Computed values

Task: estimate the GFN1-xTB (tight binding) result for hexagonal GaB5N6 (P-62m) (remark: doubtful: it relaxed to a cell whose proportions differ from the given one's by over 8%).
Answer: mean atomic volume 10.6 A^3/atom

Task: estimate the RPBE result for Na2LiF3 (P-3m1) (+2% biaxial strain in the (0001) plane).
Answer: mean atomic volume 12.7 A^3/atom

Task: estimate the TPSS result for wurtzite InSb (-1% biaxial strain in the (0001) plane).
Answer: strain energy 2.104 meV/atom and average in-plane normal stress (+ tensile, − compressive) -0.875 GPa

Task: estimate the revPBE+D3(BJ) result for rhombohedral Mg2CdZn3O6 (R3) (+2.4% uniaxial strain along [0001], other dimensions held).
Answer: theoretical band gap Eg 1.28 eV

Task: estimate the PET-MAD-S 1.6 (machine-learned potential) result for Hf2Ti3NbN6 (C2/m).
Answer: frequency of the lowest Γ-point optical mode (negative values denote imaginary frequencies) -103.2 cm^-1

Q: What does PET-OMAD-S (machine-learned potential) give for monoclinic Mg6S3Se2Te (Cm)?
A: The ΔHf is -1.24 eV per atom.

Task: estimate the DFT (PBE) result for Sm2Fe3Zn3Si3 (Amm2).
Answer: ΔHf -0.32 eV per atom

Q: What does DFT (PBE) give for orthorhombic CdZnSSe (Pmm2) (on the lattice of PbZnSSe)?
A: The average nearest-neighbor distance is 2.491 Å and the mean Cd-site bond distance (CN = 6) is 3.063 Å.